| Crystal | Symmetry | Functional | net magnetic moment μ [μB/atom] |
|---|---|---|---|
| Fe2Sr3O8 | R-3m | r²SCAN+U | 0.00 |
| RuLa2Ge2 | C2/m | r2SCAN meta-GGA | 0.09 |